| crystal | symmetry | method | splitting of the top two valence bands [eV] |
|---|---|---|---|
| RbK₂AsO₄ | I4̄2m | r2SCAN | 0.02 |
| Na2AgCaBr5 | Cmc21 | r2SCAN+rVV10 | 0.00 |
| CdReO₄I | C2/m | r2SCAN | 0.42 |
| LiUO₂(PO₄) | P1̄ | r2SCAN | 0.08 |
| CsKMgCl₄ | P2₁/m | r2SCAN+rVV10 | 0.00 |
| AlSBr | C2/m | r2SCAN+rVV10 | 0.07 |
| K₃HBr₂ | P3̄m1 | r2SCAN+rVV10 | 1.46 |
| ZnGa₂Se₂S₂ | P1 | r2SCAN | 0.05 |